- orthorhombic PdAg$_{2}$O$_{2}$ [Immm], +2% equibiaxial strain in (010): LDA frequency of the lowest Γ-point optical mode (negative values denote imaginary frequencies) 27.89 cm-1
- monoclinic Co$_{6}$Pd [C2/m]: GGA-PBEsol average volume per atom 11 Å3/atom
- orthorhombic Mn$_{3}$Mo [Cmcm]: optB86b-vdW+SOC near-Fermi-level density of states (DOS, window half-width ≈ 0.2 eV) 1.192 states/eV per atom, highest spin moment of any atom 2.314 μB, largest single-atom μ$_{orb}$ (magnitude) 0.019 μB
- tetragonal VRbCs$_{2}$OF$_{5}$ [I4mm]: GGA-PBEsol average volume per atom 19 Å3/atom
- Zn7Cu [Fmmm], -4.5% biaxial strain in the (010) plane, other dimensions held: r²SCAN (remark: doubtful: the k-mesh, or the interpolation on it, may be too coarse) near-Fermi-level density of states (DOS, window half-width ≈ 0.2 eV) 0.259 states/eV per atom
- C4H11NO2Te [Pmn21]: r2SCAN+D3(BJ) harmonic mean of the directional hole effective masses 1.538 m₀
- tetragonal VRb$_{2}$Br$_{5}$ [I4mm]: GGA-PBEsol (remark: doubtful: the average over energy may be far from the value at the Fermi level itself, and can even change the other way) near-Fermi-level density of states (DOS, window half-width ≈ 0.2 eV) 0.830 states/eV per atom
- triclinic CdAg$_{2}$GeTe$_{3}$S [P1], P1 ordered phase, 50% dissimilar pairs: HSE computed bandgap energy 0.6 eV
- phi-In$_{2}$Ag [I4/mcm], +1.5% strain applied along the [110] axis: GGA-PBEsol near-Fermi-level density of states (DOS, window half-width ≈ 0.2 eV) 0.393 states/eV per atom
- Mg3P2O8 [Cmce], on the lattice of Mg3V2O8: HSE computed direct band gap 6.280 eV
- orthorhombic Ag$_{2}$Mo [Immm]: r²SCAN near-Fermi-level density of states (DOS, window half-width ≈ 0.2 eV) 0.656 states/eV per atom, average band velocity magnitude at E$_{F}$ 4.638 10⁵ m/s, spin polarization P close to the Fermi level 45.07 %
- tetragonal Be$_{6}$HgTe$_{7}$ [I-4m2]: r²SCAN computed direct band gap 1.942 eV
- monoclinic Pb$_{2}$H$_{2}$Cl$_{4}$ [P2$_{1}$/c]: r2SCAN+rVV10 harmonic mean of the directional hole effective masses 1.153 m₀
- tetragonal Rh$_{4}$MnHf$_{5}$ [P4/mmm]: PET-OMat-S (machine-learned potential) average volume per atom 17 Å3/atom
- Ti4SnSiN2 [P-6m2]: r²SCAN E$_{f}$ -1.2 eV/atom
- rhombohedral InCdAsS [R3m]: PET-MAD-S 1.6 (machine-learned potential) (remark: without LO-TO splitting) maximum zone-center phonon frequency (no LO-TO splitting) 267 cm-1